r2SCAN+rVV10 gives BiSb₂Te₄ in R3̄m a colour parameter L* of 90, a CIE a* of -1, a colour coordinate b* of -2 and a C*ab of 2. r2SCAN predicts that Ti3Fe2Ga in P4/mmm has a real part of the dielectric constant at a wavelength of 633 nm of 4.3 and an ε″(633 nm) of 25. r2SCAN gives ScNbNi6 in Pmm2 a formation energy of -0.3 eV/atom. r2SCAN shifted to the HSE06 gap predicts that Cr4Se3S3 in R3 has an index of refraction at 589 nm for light polarized perpendicular to the c-axis of 3.71 and a refractive index nc at 589 nm of 3.39. r2SCAN+rVV10 gives CsK₂At₃ in P3̄m1 an electron effective mass of 0.29 m_0. r2SCAN predicts that Sc2RhAg in P4/mmm has a 3d-projected electron count per Sc site in the occupied bands of 1.8, an occupied Sc 3d band centre relative to EF of -2.27 eV, a 4d-projected electron count per Rh site in the occupied bands of 8.4, an occupied Rh 4d band centre relative to EF of -3.01 eV, a 4d-projected electron count per Ag site in the occupied bands of 9.7 and an occupied Ag 4d band centre relative to EF of -5.41 eV. r2SCAN+U+rVV10 predicts that CrH₂F₂ in C2/m has a formation energy of -1.5 eV/atom. r2SCAN predicts that cubic zinc indium sulfide in Fd3̄m has a shear modulus of 32.9 GPa, an E-modulus of 86.6 GPa, a Poisson's ratio of 0.32, a ρ of 4.67 g/cc, an inverse volume compressibility of 78.4 GPa and a universal anisotropy index A^U of 0.91. Experiment gives ZnIn2S4 (Fd-3m) a density of 4.74 g/cm³ (spinel, prepared at 40 kbar and 670 K, quenched).